First-principles data

Calculations on the interstitial H-H pair in Ru (#194) (96-site supercell, H–H distance 5.16 Å, no shared host neighbors, each H coordinated by 6 Ru) with RPBE on rescaled r2SCAN geometries (remark: not checked against measurements) yield an E_bind (> 0 attractive, < 0 repulsive) of -0.003 eV.